At the rVV10 level, a tantalum substitutional on hafnium (Ta_Hf) in HfFe4Pt [F-43m] (1/4 substitution) shows a D(E) averaged from about 0.4 eV below to about 0.4 eV above EF of 0.977 states/eV per atom, an electron spin polarization in an energy window around EF of -16.47 %, a net μ_spin per cell of 28.67 μ_B and a largest on-site spin moment of 1.859 μ_B.
According to LDA, Sn4S5Te3 [Pm] has a D(E) averaged from about 0.4 eV below to about 0.4 eV above EF of 0.202 states/eV per atom.